Computed values

With r2SCAN+rVV10, we obtain for wurtzite LiI, 180° domain wall, (11-20) wall plane (IDB in the armchair configuration) a mean Li bond length in the bulk-like region of a domain of 2.752 angstrom, an average lithium bond length at the domain wall of 2.754 angstrom and an average Li bond length in the activated state for wall propagation of 2.744 angstrom.